Computed values

B3LYP-D4/C-PCM predicts that the first transition state (TS1) along the pathway by which H3PO4 breaks the Ta–O bond of TaO(OH)2-OTaO(OH)2 (a cluster representing Ta2O5) in water (4 further explicit waters, etchant at 1 mol/L, a path on which the metal first binds the new group; at this point: Ta-O forms) has a Ta-O distance (bond to the leaving group) of 1.910 Å, a magnitude of the imaginary frequency of 82 cm-1, a Ta-O distance (forming bond) of 3.034 Å and an angle between the forming bond and the bond to the leaving group of 75 degrees.